Crystal	Symmetry	System	Functional	Remark	Result
2H-molybdenum disulfide	P63/mmc, no. 194	C_S–C_S complex, 2H polytype, at the measured lattice, charge -2, atom: S with 3 Mo at 2.39 to 2.42 Å, 3.2 Å from the defect	r2SCAN meta-GGA	-	QTAIM atomic charge of S in the ground state -0.68 e; Bader charge difference Δq of S (defective minus pristine crystal) -0.05 e
a-Al2O3 with OH coverage of 7.2 nm⁻²	-	S atom (in F2S; bonded to 2 F, and to O of the surface) of reacted SF4 (split into F2OS (with O from the slab, with no bond to the surface), HF (with H from the slab, with no bond to the surface) and F (on Al)), surface coverage 0.90 nm⁻²	r²SCAN on r²SCAN+rVV10 geometries	one small patch, and a learned potential made the glass; the surface is metastable, as it has a lower form; other products may be lower; less sure, as electrons probably drifted into a level that the hole pulls down	QTAIM charge of S in the presence of the core hole, including the hole's charge 2.28 e; adsorbate Bader electron gain in the core-hole state (overstates charge transfer) 0.63
pristine p(2×2)-reconstructed Si(100) with buckled dimers	-	S atom (bonded to O and 2 Cl) of intact adsorbed SOCl2, surface coverage 0.85 nm⁻²	r²SCAN on r²SCAN+rVV10 geometries	at best metastable, as a reacted form is lower; a bond of the surface opens; less sure, as electrons probably drifted into a level that the hole pulls down	QTAIM charge of S in the presence of the core hole, including the hole's charge 0.57 e; adsorbate Bader electron gain in the core-hole state (overstates charge transfer) 0.90
dried amorphous SiO2, with strained, exposed Si and 1.4 free OH per nm²	-	S atom (bonded to H and C, and to Si of the surface) of intact adsorbed BuSH, coverage 0.69 per nm²	r²SCAN on r²SCAN+rVV10 geometries	one small patch, and a learned potential made the glass; the surface is metastable, as it has a lower form	atoms-in-molecules (AIM) charge on S in the ground state -0.12 e; QTAIM charge of S in the presence of the core hole, including the hole's charge -0.11 e; adsorbate Bader electron gain in the core-hole state (overstates charge transfer) 0.18
cubic rhodium	Fm-3m, no. 225	S_i, ground-state configuration, S adjacent to 6 Rh	r2SCAN meta-GGA	-	partial charge on sulfur from Bader analysis -0.21 e; Bader atomic volume of sulfur 10.0 Å^3
(2×2)-O_hcp/Ru(0001) at θ_O = 0.25	-	S atom (in F3S; bonded to 3 F, and to Ru of the surface) of reacted SF4 (split into F3S (on Ru) and F (on Ru)), surface coverage 0.99 nm⁻²	r²SCAN on r²SCAN+rVV10 geometries	other products may be lower	atoms-in-molecules (AIM) charge on S in the ground state 2.00 e; QTAIM charge of S in the presence of the core hole, including the hole's charge 1.32 e; adsorbate Bader electron gain in the core-hole state (overstates charge transfer) 1.09
clean W(110)	-	S atom (bonded to 2 C, and to W of the surface) of intact adsorbed thiophene, surface coverage 0.88 nm⁻²	r²SCAN on r²SCAN+rVV10 geometries	at best metastable, as a reacted form is lower	atoms-in-molecules (AIM) charge on S in the ground state -0.04 e; QTAIM charge of S in the presence of the core hole, including the hole's charge -0.18 e; adsorbate Bader electron gain in the core-hole state (overstates charge transfer) 0.81